Calculated properties

Within r2SCAN meta-GGA, Ca5Al2Sb6 [Pbam] is found to have a hole Fröhlich mass of 0.61 m_0 and a Fröhlich effective mass for electrons of 0.40 m_0.

AlNOZn [Pmc2₁] was studied in r2SCAN meta-GGA, where its hole Fröhlich mass equals 1.1 m_0 and its Fröhlich effective mass for electrons equals 0.28 m_0.

Within r2SCAN meta-GGA, monoclinic O₄SiSr₂ is found to have a hole Fröhlich mass of 3.2 m_0 and a Fröhlich effective mass for electrons of 0.44 m_0.

rhombohedral B₄C was studied in r2SCAN meta-GGA, where its hole Fröhlich mass equals 0.99 m_0 and its Fröhlich effective mass for electrons equals 1.1 m_0.

B₂BaO₆Zr [R-3] was studied in r2SCAN meta-GGA, where its hole Fröhlich mass equals 3.3 m_0 and its Fröhlich effective mass for electrons equals 1.6 m_0.

BaF₅Sb [Pbcm] was studied in r2SCAN meta-GGA, where its hole Fröhlich mass equals 2.7 m_0 and its Fröhlich effective mass for electrons equals 0.74 m_0.

B-Nb2O5 [C2/c] was studied in r2SCAN meta-GGA, where its hole Fröhlich mass equals 4.2 m_0 and its Fröhlich effective mass for electrons equals 1.6 m_0.

ScGa7N8 [Cm] was studied in r2SCAN meta-GGA, where its hole Fröhlich mass equals 1.7 m_0 and its Fröhlich effective mass for electrons equals 0.21 m_0.